| crystal | space group | case | theory | remark | result |
|---|---|---|---|---|---|
| W | - | $\mathrm{Sn_{W}}$ center, 1/54 substitution | r2SCAN+SOC | doubtful | N(E) within ~0.4 eV of E$_{F}$ 0.422 states/eV per atom |
| MgZnSnO$_{4}$ | Cm | $\mathrm{S_{O}}$ center (site 5 of 6), 1/16 substitution | hybrid DFT (HSE06) | doubtful: it includes the strain energy of another functional's geometry | substitutional energy 3.29 eV |